Simulation summary

Calculations on substitutional Fe on the C site (Fe(C)) in 4H-SiC (4H, C k site, neutral charge state, off-site Fe (interstitial–vacancy-like)) with HSE06 (remark: from a small supercell, whose images affect the defect strongly) yield a Fe–Si distance (4th nearest Si among the neighbors of Fe and of its original site) of 2.72 angstrom and a stretching constant k(Fe–Si) for the 4th nearest Si among atoms neighboring Fe or its starting site of -3.1 eV/Å².